Simulation summary

Formula, Space group, Theory, me* at 4° from the (100) plane normal [m₀], Electron m* (∥ b) [m₀], Electron mass 4° off the c-axis [m₀]
monoclinic CsScP2Se4S3, #5, r²SCAN+rVV10, 0.36, 0.66, 3.6